diamond cubic Si in Fd-3m, #227, Ag_Si-H_i associate, charge 0, spin 1, about C3v symmetry, nucleus: Ag with 1 H at 1.96 Å and 3 Si at 2.43 to 2.44 Å, part of the defect, 2.43 Å from the atom with the most spin; r²SCAN on HSE06 geometries (remark: transition-metal guests' couplings missed their lab check; not fully relaxed; the orbital term is left out, and may be large); axial component b of the ¹⁰⁷Ag hyperfine tensor (A_∥ = A_iso + 2b) 9.89 MHz